In3Al2N2P3 [Imm2]; DFT (PBEsol); bulk modulus B: 98 GPa
Ca2RhZn3 intermetallic [P63/mmc, #194]; MACE-MPA-0 (machine-learned potential); bulk modulus B: 57 GPa